Computed values

[r2SCAN meta-GGA] Ta2N3 [P-3m1]: net spin moment = 0.00 μ_B/atom
[r2SCAN meta-GGA] Ir4GeSb3 [P21/m]: net spin moment = 0.00 μ_B/atom
[r2SCAN+D4] HgN2O6 [Ccce]: theoretical VBM–CBM gap = 2.03 eV
[r2SCAN+rVV10] ordered Sn0.1Si0.9 [I-4m2]: V/N = 21.3 Å3/atom
[MS2] Ir5Si3 [Pbam]: V/N = 13.4 Å3/atom
[r2SCAN meta-GGA] GaO (gallium(II) oxide) [Pbca]: bulk modulus = 82 GPa
[r2SCAN meta-GGA] (210) GaFe surface [Pnma]: vacuum work function = 4.42 eV
[HSE06, with the vacuum from r2SCAN+rVV10] (001) Tc2NiO8 surface [C2/m]: IP_HSE06 = 9.44 eV, HSE06 electron affinity of the most stable surface = 5.27 eV
[r2SCAN meta-GGA] V2La3N6 [I4/mmm]: rigidity modulus = 88 GPa, Young modulus = 223 GPa
[r2SCAN+rVV10] BeZn3Te4 [P3m1]: theoretical smallest direct band-gap energy E_g,dir = 2.11 eV
[HSE06 hybrid DFT] CuLi2PO4 [Cmcm]: net spin moment = 0.00 μ_B/atom
[r2SCAN+rVV10] BiLi7S2 [Pnma]: ρ_calc = 3.18 g/cc, E_coh = 3.14 eV/atom
[r2SCANh] Cu23BiAgAs7S32 [P-42m]: ΔE_f = -0.30 eV/atom
[r2SCAN meta-GGA] AlOF [Pmn21], (010) surface: E_surf = 0.51 J/m²
[r2SCAN+rVV10] Th5SrSb3 [I4/mmm]: bulk modulus = 70 GPa
[evGW0 from r2SCAN] wolframite indium orthotantalate: evGW0 direct band gap = 6.16 eV
[r2SCAN+rVV10] VHg2TlNa2K2S8 [P2]: ΔE_f = -0.86 eV/atom
[r2SCAN+rVV10] LiP3 [P21/m]: ΔE_f = -0.27 eV/atom
[r2SCAN meta-GGA] Al3Ga2LiO8 [P4332]: V/N = 9.2 Å3/atom
[r2SCAN+rVV10] CuGeAsTe [C2/m]: ΔE_f = -0.04 eV/atom
[G0W0@r2SCAN] RbLi2Bi2SbTe3Se3 [C2/m]: bandgap calculated with G0W0 = 1.66 eV
[r2SCAN+rVV10] BeCd2Te3 [Cc]: theoretical VBM–CBM gap = 1.87 eV
[the study of adsorption in HSE06 (starting from r2SCAN's structures)] SrHfO3 [Pnma], (001) surface, slab: large: ΔE_ads(OH) at the HSE06 level = 1.04 eV
[r2SCAN meta-GGA] (13-1) Pt3Ni5W4 surface [P2], no spin: E_surf = 2.71 J/m²